According to r2SCAN, PdPtSi2 (space group Pmc21) (constrained to the CoPtSi2 lattice) has an electron-phonon coupling strength λ of 0.332 and an electronic mean free path ℓ at 300 K of 10.65 nm.

According to r2SCAN, TiNbCN (space group Pmma) has an electron-phonon coupling strength λ of 0.458 and an electronic mean free path ℓ at 300 K of 6.256 nm.